formula, system, functional, hole effective mass (harmonic mean over directions) [mₑ], ΔE vs. the undeformed cell [meV per atom], direction-averaged in-plane stress σip (positive for tension) [GPa]
aluminum nitride, under biaxial strain of -1% in the (0001) plane, LAK, 0.722, 3.648, -5.227